When ordered Mg0.5Zn0.5Zr2 (P4/mmm) is calculated with r2SCAN, the real part of the dielectric function at 633 nm is -3.0 and the ε″(633 nm) is 24.
We ran r2SCAN on Pt7La3B2 (R-3m) and found that its plasma energy ħω_p is 3.26 eV, its √⟨v_F²⟩ is 4.46 ×10⁵ m/s, its figure of merit ρ0λ is 21.5 ×10⁻¹⁶ Ω m², its ωp,min is 2.87 eV, its maximum plasma energy ħω_p is 3.93 eV and its ρ0λ along the best axis is 15.7 ×10⁻¹⁶ Ω m².
We ran r2SCAN + SOC on Ga2CuTe3I (Cm) and found that its VB spin splitting is 9 meV, its spin-splitting parameter α of the valence band is 0.24 eV Å and its conduction-band spin splitting is 25 meV.
We ran r2SCAN on Y3CuAu2Cd2In (Amm2) and found that its avg. Bader vol. (Y) is 16.0 Å3, its avg. Bader vol. (Cu) is 18.0 Å3, its avg. Bader vol. (Au) is 29.8 Å3, its avg. Bader vol. (Cd) is 23.5 Å3 and its avg. Bader vol. (In) is 24.8 Å3.
We ran r2SCAN+U on PuCs2Br5Cl (Cm) and found that its E_hull is 2 meV atom⁻¹ and its density ρ is 4.58 g/cm^3.
We ran r2SCAN on Li3CrH6 (R-3c) and found that its magnitude of e²qQ/h at the Cr site is 2.70 MHz, its highest nuclear quadrupole resonance frequency of chromium is 1.35 MHz, its Vzz(H) is 0.81 ×10²¹ V/m², its asymmetry parameter of the electric field gradient at H is 0.28, its magnitude of e²qQ/h at the H site is 0.056 MHz and its highest nuclear quadrupole resonance frequency of hydrogen is 0.046 MHz.
When Zn2GeBr6 (C2/c) is calculated with r2SCAN+rVV10 shifted to the HSE06 gap, the refractive index n for 589 nm light polarised at 31° to the c axis is 2.11, the refractive index for 589 nm light polarised parallel to the b-axis is 2.14 and the index of refraction at 55° to the a-axis for a wavelength of 589 nm is 2.17.
When SnAg3Mg4 (R-3m) is calculated with r2SCAN, the electronic DOS at the Fermi energy is 0.29 per eV per atom.